According to r2SCAN, the complex formed by N incorporated on the S sublattice and Cl incorporated on the S sublattice in 2H-WS₂ (2H polytype, at the measured lattice, charge 0, atom: N with 3 W at 2.00 to 2.01 Å, part of the defect) has a Bader charge of N (ground state) of -1.26 e.
According to a collision-limit estimate on CCSD(T)//PBE0-D3(BJ), the gas-phase reaction Pt(CO)3(CNMe) → Pt(CO)3 + CNMe (CNMe: methyl isocyanide) (remark: not checked against measurements) has a log10 of an upper bound on the high-pressure rate constant in s⁻¹ (200 °C) of 10.0, a log10 of an upper bound on the high-pressure rate constant in s⁻¹ (300 °C) of 11.3 and a log10 of an upper bound on the high-pressure rate constant in s⁻¹ (400 °C) of 12.2.
At the ωB97M(2)//PBE0-D3(BJ) level, the gas-phase reaction Mo(NEt2)6 → Mo(NEt2)5 + NEt2 (remark: not checked against measurements; a species has a lower, rearranged form) shows a bond dissociation enthalpy at 298 K of 151.6 kJ/mol.
According to r2SCAN+rVV10, a free-standing rutile (P42/mnm) TiO₂(100) slab with 8 cation layers (clean surface) (remark: this method missed its lab check) has a change from the bulk in the spacing between cation layers 1 and 2 (counted from the surface, mean of both faces) of -2.3 %, a change from the bulk in the spacing between cation layers 2 and 3 (counted from the surface, mean of both faces) of 1.9 %, a change from the bulk in the spacing between cation layers 3 and 4 (counted from the surface, mean of both faces) of -0.8 % and a change from the bulk in the spacing between cation layers 4 and 5 (counted from the surface, mean of both faces) of 1.0 %.
According to RPBE at r2SCAN's lattice, Zr on La's site next to interstitial O in hexagonal La2O3 (space group P-3m1) (charge -1, C3 but nearly C3v symmetry, local vibrational mode: the 2nd highest of 2, mostly of atoms other than the defect's O) (remark: its lab check passed, but had no case like this) has a harmonic wavenumber of 602 cm-1.
At the r2SCAN-D4//ωB97X-D3(BJ) level, the gas-phase dissociative ionization e⁻ + Ru(EtCp)Me(CO) → Ru(EtCp)Me + CO⁺ + 2 e⁻ (remark: not checked against measurements) shows a thermochemical threshold energy at 0 K of 16.13 eV.
At the r2SCAN level, V_O defect in the interface region of a-SiO₂ on a-InGaZnO₄, interface model 2 (3.4 Å into the amorphous InGaZnO4 from interface 2, total charge +1, reaction: H in the O vacancy → the vacancy + H on a nearby anion) (remark: one path at one site in one model; an end point may not be fully relaxed; only H's modes are counted; not checked against measurements) shows a zero-point correction to the forward barrier (with hydrogen) of -0.047 eV, a zero-point correction to the forward barrier (with deuterium) of -0.033 eV, a zero-point correction to the reverse barrier (with hydrogen) of -0.203 eV, a zero-point correction to the reverse barrier (with deuterium) of -0.143 eV, a zero-point correction to the reaction energy (with hydrogen) of 0.156 eV and a zero-point correction to the reaction energy (with deuterium) of 0.110 eV.
At the HSE06 (partly with r2SCAN force constants) + T-matrix and Boltzmann transport level, P on N's site in beta-Si3N4 (space group P63/m) (6h N site, charge +1, 1 unpaired electron, no free-carrier scattering, 1e20 defects/cm³) (remark: the same calculation in r2SCAN missed its lab check on dopants that give free carriers; leaves out scattering by the defect's spin or reorientation; this method makes the pure crystal's conductivity far too high) shows a mean phonon-defect scattering rate from the mass change alone (2 THz) of 0.051 ns⁻¹, a mean phonon-defect scattering rate from the mass change alone (3 THz) of 0.46 ns⁻¹, a mean phonon-defect scattering rate from the mass change alone (4 THz) of 1.2 ns⁻¹, a mean phonon-defect scattering rate from the mass change alone (6 THz) of 25 ns⁻¹, a mean phonon-defect scattering rate from the mass change alone (8 THz) of 36 ns⁻¹ and a mean phonon-defect scattering rate from the mass change alone (12 THz) of 29 ns⁻¹.
According to r2SCAN, the complex formed by an interstitial H atom and the O vacancy in polar orthorhombic HfO₂ (space group Pca2₁) (charge +1, at a 3-fold site of O, C1 symmetry, local vibrational mode: the 2nd highest of 3) (remark: the H fills the vacancy) has a share of the mode's kinetic energy (on the defect's H) of 0.93.
According to r2SCAN + defect scattering theory, Mg incorporated on the Rh sublattice in AlRh (space group Pm3̄m) (remark: not checked against measurements) has a residual resistivity in the dilute limit of 7.89 μΩ cm per at.%.
According to RPBE on r2SCAN geometries, Ni incorporated on the Mo sublattice in Mo₂N (space group I4₁/amd) (remark: not checked against measurements; the host's order may not be its lowest; the perfect host can distort, which makes this less sure; the ideal crystal is unstable in this method; may not be converged with the cell's size) has a solution energy (against bulk Ni and bulk Mo) of 0.21 eV.
At the LAK ΔSCF on r2SCAN geometries level, an O atom (of a hydroxyl; neighbours Ga at 1.93 Å (which has 4 O), Ga at 1.95 Å (5 O); H at 0.978 Å; 0.98 Å from the defect) at interstitial H (charge +1; as a hydroxyl; nearest metals Ga at 2.4 Å, Ga at 2.5 Å, Zn at 2.7 Å, Ga at 3.0 Å and Ga at 3.1 Å) in a-InGaZnO₄ (remark: a learned potential made the glass; without the cell's charged background, about 0.2 eV higher per unit of positive charge) shows a core-level O 1s binding-energy shift (relative to its element's mean in the defect-free film) of 2.44 eV.
At the binary-encounter-Bethe (BEB) theory on Hartree-Fock orbitals with an ωB97M-V threshold level, gaseous GeF(dmamp) (name: (1-dimethylamino-2-methyl-2-propoxo)fluorogermanium) (remark: not checked against measurements) shows a peak total electron-impact ionization cross section of 22.0 Å² and an electron energy at the peak of the ionization cross section of 82 eV.
At the PBE0-D3(BJ)//ωB97X-D3(BJ) level, the electron-induced heterolysis GeCl(NH₂) → GeCl⁺ + NH₂⁻ in the gas phase (remark: not checked against measurements) shows a thermochemical threshold energy at 0 K of 10.56 eV.
At the PBE0-D3(BJ)//ωB97X-D3(BJ) level, the gas-phase dissociative ionization e⁻ + SnMe3(NEt2) → SnMe3⁺ + NEt2 + 2 e⁻ (remark: not checked against measurements) shows a thermochemical threshold energy at 0 K of 8.83 eV.
According to r2SCAN, tetragonal P42/nmc Hf₀.₅Zr₀.₅O₂ with Sc substituting 6.25% of the cation sites and charge-compensating vacancies on 1.56% of the O sites (in-plane lattice fixed to the polar phase's (111) plane at -2% biaxial strain, most stable orientation of this phase, one Hf₁₅Zr₁₅Sc₂O₆₃ special quasirandom structure) (remark: the same calculation in r2SCAN+rVV10 missed its lab check; the tetragonal cell is distorted, and is tetragonal only on average) has a mean static permittivity (at fixed strain) of 34.3, a static permittivity normal to the film (at fixed strain, with its fourfold axis at about 55° to the film's normal) of 33.0, a lowest principal static permittivity (at fixed strain) of 18.5, a middle principal static permittivity (at fixed strain) of 39.3 and a highest principal static permittivity (at fixed strain) of 45.2.